Simulation summary

Formula & Case & Method & Remark & Result \\
\hline
amorphous ternary oxide containing indium and gallium in a mole ratio of 3 to 1 & 54 In atoms, quenched sample no. 8, free of defects & HSE06 on r2SCAN geometries & such values missed their lab check, which had only other elements; a learned potential made the glass & mean abs(C_Q) of In-115 over all sites 201 MHz; average magnitude of C_Q(¹¹⁵In) for the 18 In atoms bonded to 5 O 218 MHz; average magnitude of C_Q(¹¹⁵In) for the 33 In atoms bonded to 6 O 192 MHz \\
amorphous ternary oxide containing indium and gallium in a mole ratio of 2 to 1 & 48 In atoms, quenched sample no. 5, free of defects & HSE06 on r2SCAN geometries & such values missed their lab check, which had only other elements; a learned potential made the glass & mean abs(C_Q) of In-115 over all sites 202 MHz; average magnitude of C_Q(¹¹⁵In) for the 15 In atoms bonded to 5 O 192 MHz; average magnitude of C_Q(¹¹⁵In) for the 29 In atoms bonded to 6 O 205 MHz; average magnitude of C_Q(¹¹⁵In) for the 3 In atoms bonded to 7 O 162 MHz \\